{"compound": "indium telluride In3Te", "space_group": "R-3m", "method": "r²SCAN+rVV10", "CIELAB lightness L*": 87, "CIELAB a* (+ red, − green)": -1, "CIE 1976 b* coordinate": 0.00, "CIELAB chroma C*": 1}
{"compound": "NbVNiRh", "space_group": "Pmmm", "method": "r2SCAN", "CIELAB lightness L*": 82, "CIELAB a* (+ red, − green)": 3, "CIE 1976 b* coordinate": 2, "CIELAB chroma C*": 3}
{"compound": "Sr-Zn-Al compound Sr2Zn3Al2", "space_group": "C2/m", "method": "r2SCAN", "CIELAB lightness L*": 83, "CIELAB a* (+ red, − green)": -1, "CIE 1976 b* coordinate": 1, "CIELAB chroma C*": 1}
{"compound": "tantalum platinum carbide Ta4PtC2", "space_group": "Cmcm", "method": "r2SCAN", "CIELAB lightness L*": 78, "CIELAB a* (+ red, − green)": -1, "CIE 1976 b* coordinate": 6, "CIELAB chroma C*": 6}
{"compound": "Ga-Al compound Ga5Al2", "space_group": "C2/c", "method": "r2SCAN", "CIELAB lightness L*": 93, "CIELAB a* (+ red, − green)": 0.00, "CIE 1976 b* coordinate": -2, "CIELAB chroma C*": 2}
{"compound": "Cu-Au-Zn compound Cu4Au5Zn", "space_group": "P4/mmm", "method": "r2SCAN", "CIELAB lightness L*": 87, "CIELAB a* (+ red, − green)": 3, "CIE 1976 b* coordinate": 16, "CIELAB chroma C*": 17}
{"compound": "silver bismuth oxide AgBiO3", "space_group": "C2/m", "method": "r2SCAN", "CIELAB lightness L*": 54, "CIELAB a* (+ red, − green)": -1, "CIE 1976 b* coordinate": 6, "CIELAB chroma C*": 6}
{"compound": "Ca-Y-Zn compound CaYZn2", "space_group": "Fm-3m", "method": "r2SCAN", "CIELAB lightness L*": 74, "CIELAB a* (+ red, − green)": 0.00, "CIE 1976 b* coordinate": -5, "CIELAB chroma C*": 5}
{"compound": "MgZr4Pd5", "space_group": "P4/mmm", "method": "r2SCAN", "CIELAB lightness L*": 78, "CIELAB a* (+ red, − green)": 6, "CIE 1976 b* coordinate": 24, "CIELAB chroma C*": 25}
{"compound": "Pd-Cu-Zn compound PdCu2Zn6", "space_group": "P-62m", "method": "r2SCAN", "CIELAB lightness L*": 83, "CIELAB a* (+ red, − green)": 10, "CIE 1976 b* coordinate": 2, "CIELAB chroma C*": 10}
{"compound": "TiAuZnAl", "space_group": "Pmmm", "method": "r2SCAN", "CIELAB lightness L*": 75, "CIELAB a* (+ red, − green)": 2, "CIE 1976 b* coordinate": 8, "CIELAB chroma C*": 8}
{"compound": "Ca-Cu-Ga-Al compound CaCuGa2Al", "space_group": "I-4m2", "method": "r2SCAN", "CIELAB lightness L*": 77, "CIELAB a* (+ red, − green)": 1, "CIE 1976 b* coordinate": -2, "CIELAB chroma C*": 2}